## 2H-MoS2, K_Mo defect
r2SCAN+rVV10 with HSE06 band edges results
remark: further charges may be stable
number of unpaired electrons per defect of charge 0: 1
number of unpaired electrons per defect of charge -2: 1
number of unpaired electrons per defect of charge -3: 0.00

## ZnTe (space group F-43m), Cu on Zn's site
r2SCAN+rVV10 with HSE06 band edges results
number of unpaired electrons per defect of charge 0: 1
number of unpaired electrons per defect of charge -1: 0.00

## Rb2PtCl6 (rubidium platinum chloride) (space group No. 225), Ba_Rb defect
r2SCAN+rVV10 with HSE06 band edges results
remark: further charges may be stable
number of unpaired electrons per defect of charge +1: 0.00
number of unpaired electrons per defect of charge 0: 1

## Ca3Al2P4 (space group C2/c), Si on Al's site
r2SCAN with HSE06 band edges results
remark: further charges may be stable
number of unpaired electrons per defect of charge +1: 0.00
number of unpaired electrons per defect of charge 0: 1

## Ca3Cu2Zn2As4 (calcium copper zinc arsenide) (space group No. 164), V_As defect, Wyckoff position 2d (1/3, 2/3, 0.39)
r2SCAN with HSE06 band edges results
remark: further charges may be stable
number of unpaired electrons per defect of charge +1: 0.00
number of unpaired electrons per defect of charge 0: 1
number of unpaired electrons per defect of charge -1: 0.00

## Ca2Ta2O7 (space group C2/m), Ta on Ca's site
r2SCAN with HSE06 band edges results
number of unpaired electrons per defect of charge +3: 0.00
number of unpaired electrons per defect of charge +2: 1
number of unpaired electrons per defect of charge +1: 2
number of unpaired electrons per defect of charge 0: 1
number of unpaired electrons per defect of charge -1: 0.00

## AgInTeSe (space group No. 9), V_In defect
r2SCAN+rVV10 with HSE06 band edges results
number of unpaired electrons per defect of charge +1: 0.00
number of unpaired electrons per defect of charge 0: 1
number of unpaired electrons per defect of charge -1: 0.00
number of unpaired electrons per defect of charge -2: 1

## Ag2BeGeS4 (space group No. 82), Sb_Ge defect
r2SCAN with HSE06 band edges results
number of unpaired electrons per defect of charge +1: 0.00
number of unpaired electrons per defect of charge 0: 1
number of unpaired electrons per defect of charge -1: 0.00

## SrSiN2 (space group No. 14), N_i defect
r2SCAN with HSE06 band edges results
number of unpaired electrons per defect of charge +1: 0.00
number of unpaired electrons per defect of charge 0: 1
number of unpaired electrons per defect of charge -1: 0.00
number of unpaired electrons per defect of charge -3: 0.00

## Y3InO6 (space group R-3), interstitial O
r2SCAN with HSE06 band edges results
number of unpaired electrons per defect of charge +2: 0.00
number of unpaired electrons per defect of charge +1: 1
number of unpaired electrons per defect of charge 0: 0.00
number of unpaired electrons per defect of charge -2: 0.00

## Gd2S3-type Y2O3 (space group No. 62), C_O defect, direct coordinates 0.13 0.25 0.78, Wyckoff symbol 4c
r2SCAN with HSE06 band edges results
remark: further charges may be stable
number of unpaired electrons per defect of charge +4: 0.00
number of unpaired electrons per defect of charge +1: 1
number of unpaired electrons per defect of charge 0: 0.00
number of unpaired electrons per defect of charge -1: 1
number of unpaired electrons per defect of charge -2: 0.00

## CaCuN (calcium copper nitride) (space group No. 131), V_N defect
r2SCAN with HSE06 band edges results
number of unpaired electrons per defect of charge +1: 0.00
number of unpaired electrons per defect of charge 0: 1

## CaZn2As2 (calcium zinc arsenide) (space group No. 164), Zn_As defect
r2SCAN with HSE06 band edges results
number of unpaired electrons per defect of charge +1: 0.00
number of unpaired electrons per defect of charge 0: 1
number of unpaired electrons per defect of charge -2: 1
number of unpaired electrons per defect of charge -3: 0.00

## baghdadite (Ca3ZrSi2O9), Ca_Zr defect
r2SCAN with HSE06 band edges results
number of unpaired electrons per defect of charge +1: 1
number of unpaired electrons per defect of charge 0: 0.00
number of unpaired electrons per defect of charge -1: 1
number of unpaired electrons per defect of charge -2: 0.00

## Tc3Se4I (space group No. 14), V_Se defect, Wyck. 4e, frac. coords [0.3, 0.6, 0.26]
r2SCAN+rVV10 with HSE06 band edges results
number of unpaired electrons per defect of charge +1: 1
number of unpaired electrons per defect of charge 0: 0.00

## In2Si2O7 (space group No. 12), Si_In defect
r2SCAN with HSE06 band edges results
remark: further charges may be stable
number of unpaired electrons per defect of charge +1: 0.00
number of unpaired electrons per defect of charge 0: 1

## β-Si3N4 (space group No. 176), As_i defect
r2SCAN with HSE06 band edges results
remark: further charges may be stable
number of unpaired electrons per defect of charge +3: 0.00
number of unpaired electrons per defect of charge +2: 1
number of unpaired electrons per defect of charge +1: 0.00
number of unpaired electrons per defect of charge 0: 1
number of unpaired electrons per defect of charge -1: 0.00
number of unpaired electrons per defect of charge -3: 0.00

## Hf2N2Se (space group No. 194), As_Se defect
r2SCAN with HSE06 band edges results
number of unpaired electrons per defect of charge +1: 0.00
number of unpaired electrons per defect of charge 0: 1
number of unpaired electrons per defect of charge -1: 0.00

## α-AgGaO2 (space group No. 166), Ga_i defect
r2SCAN with HSE06 band edges results
remark: further charges may be stable
number of unpaired electrons per defect of charge +3: 0.00
number of unpaired electrons per defect of charge +2: 1
number of unpaired electrons per defect of charge +1: 0.00

## rock-salt YN (space group Fm-3m), interstitial N
r2SCAN with HSE06 band edges results
number of unpaired electrons per defect of charge +1: 2
number of unpaired electrons per defect of charge 0: 1
number of unpaired electrons per defect of charge -1: 0.00

## InGa2Sb3 (indium gallium antimonide) (space group No. 9), Sb_Ga defect, 4a site at (0.0, 0.42, -0.0)
r2SCAN+rVV10 with HSE06 band edges results
number of unpaired electrons per defect of charge +2: 0.00
number of unpaired electrons per defect of charge +1: 1
number of unpaired electrons per defect of charge 0: 0.00

## BiNbO4 (bismuth niobium oxide) (space group No. 2), V_Bi defect, Wyck. 2i, x/a = 0.22, y/b = 0.17, z/c = 0.13
r2SCAN with HSE06 band edges results
remark: further charges may be stable
number of unpaired electrons per defect of charge +2: 1
number of unpaired electrons per defect of charge +1: 2
number of unpaired electrons per defect of charge -3: 0.00

## CaIn2F8 (space group C2/m), interstitial F
r2SCAN with HSE06 band edges results
number of unpaired electrons per defect of charge +1: 0.00
number of unpaired electrons per defect of charge 0: 1
number of unpaired electrons per defect of charge -1: 0.00

## La3AlO6 (lanthanum aluminum oxide) (space group No. 36), Fe_Al defect
r2SCAN with HSE06 band edges results
number of unpaired electrons per defect of charge +3: 2
number of unpaired electrons per defect of charge +2: 3
number of unpaired electrons per defect of charge +1: 4
number of unpaired electrons per defect of charge 0: 5
number of unpaired electrons per defect of charge -1: 4
number of unpaired electrons per defect of charge -2: 3